Computed values

1. gaseous WF2(NH2), name: amidodifluorotungsten: CCSD(T)//ωB97X-D3(BJ) (remark: not checked against measurements; a ground state's spin is unsure) vertical ionization potential 7.87 eV, adiabatic ionization energy 7.83 eV, VEA 0.53 eV, AEA 0.85 eV